Within r²SCAN+U, RaAgCoF6 in F-43m, No. 216 is found to have an electronic permittivity of 2.72, a lowest optical vibration at Γ of -46 cm⁻¹ and a highest vibration at Γ, with the longitudinal shift of 618 cm⁻¹.
Within r²SCAN, NaHfF5 in C2/c is found to have an electronic permittivity of 1.92, a lowest optical vibration at Γ of 31 cm⁻¹ and a highest vibration at Γ, with the longitudinal shift of 656 cm⁻¹.
VO2(ClO2) in P1, No. 1 was studied in r²SCAN, where its electronic permittivity equals 4.60.
Hg2Nb2O7 in Fd-3m was studied in r²SCAN, where its electronic permittivity equals 6.91, its lowest optical vibration at Γ equals -109 cm⁻¹ and its highest vibration at Γ, with the longitudinal shift equals 872 cm⁻¹.